DFT results

Fr$_2$MoBr$_6$ (Fm$\bar{3}$m, no. 225) / HSE06 / max. abs. magnetic moment per Mo atom (within atomic spheres) 1.52 Bohr magnetons
BaC6 (P63/mmc) / r2SCAN / NN C–C separation 1.44 Å / closest Ba–C contact distance 3.02 Å
Cu$_3$ZnGa (Cmcm, no. 63) / r2SCAN / occupation n_3d per Cu atom 9.8 / copper 3d band centre (filled states only, Fermi level at zero) -3.29 eV / occupation n_3d per Zn atom 10 / zinc 3d band centre (filled states only, Fermi level at zero) -7.63 eV / occupation n_4s per Ga atom 1.4 / gallium 4s band centre (filled states only, Fermi level at zero) -6.79 eV
Ba$_2$Sr$_3$Sn$_4$ (P2$_1$/c, no. 14) / r2SCAN / mean atoms-in-molecules (AIM) basin volume for Ba 33.1 Å3 / mean atoms-in-molecules (AIM) basin volume for Sr 23.0 Å3 / mean atoms-in-molecules (AIM) basin volume for Sn 53.0 Å3
SrFeCoP$_2$ (I$\bar{4}$m2, no. 119) / r2SCAN / unscreened Drude plasma energy 3.42 eV / minimum unscreened plasma energy over polarizations 2.21 eV / lowest volume plasmon energy E$_p$ 16.74 eV / solar absorptivity of the opaque material 51 % / T$_{lum}$ (film thickness 10 nm) 36 % / hyperbolic bandwidth 0.00 eV
CaScSi3O8(OH) (P-1) / r2SCAN + SOC / VB spin splitting 0.00 meV / valence-band linear Rashba/Dresselhaus spin-splitting coefficient 0.00 eV Å / spin-splitting energy ΔE (CB) 0.00 meV / spin-splitting coefficient α for conduction electrons 0.00 eV Å
Mg$_8$Pt (I4/mmm, no. 139) / r2SCAN / plasma energy 5.93 eV / RMS Fermi velocity 9.39 ×10⁵ m/s / bulk resistivity × electron mean free path 13.8 ×10⁻¹⁶ Ω m² / min. plasma freq. 5.63 eV / largest intraband plasma frequency 6.48 eV / ρ$_{0λ}$ along the best axis 11.8 ×10⁻¹⁶ Ω m²
PtAuSn$_4$ (P4/mmm, no. 123) / r2SCAN (remark: metallic, and in good metals electrons carry most of the heat) / electronic heat conductivity λ$_e$ at 300 K by the Wiedemann–Franz–Lorenz law 34 W/m-K / K/G 7.50 / longitudinal wave velocity 3.20 km/s / transverse wave speed c$_T$ 1.08 km/s / Debye sound velocity v$_D$ 1.22 km/s / T$_{Debye}$ 126 K / minimum phonon thermal conductivity 0.36 W/m-K
Cs5SbS4F2 (Amm2) / HSE06 / calculated band gap E$_g$ 3.37 eV
Mn$_2$Ni$_4$GaAl (P4/mmm, no. 123) / r2SCAN / Mn-3d N(E$_F$) per eV per Mn atom 0.25 / Ni-3d N(E$_F$) per eV per Ni atom 0.38 / Ga-4s N(E$_F$) per eV per Ga atom 0.049 / Ga-4p N(E$_F$) per eV per Ga atom 0.29 / Al-3p N(E$_F$) per eV per Al atom 0.30
AgVO3 (P21/m) / r2SCAN / occupation n_4d per Ag atom 9.8 / occupied Ag 4d band center relative to the valence band maximum -1.48 eV / occupation n_3d per V atom 2.9 / occupied V 3d band center relative to the valence band maximum -4.07 eV / occupation n_2p per O atom 4.8 / occupied O 2p band center relative to the valence band maximum -3.48 eV
TlGaSe$_2$ (I4/mcm, no. 140) / HSE06 / calculated smallest direct band-gap energy E$_g$,dir 0.93 eV / calculated band gap including spin-orbit coupling 0.72 eV / calculated minimum direct band gap with spin-orbit coupling 0.72 eV [lab value: TlGaSe2 (monoclinic, C2/c): band gap 1.95 eV (indirect)]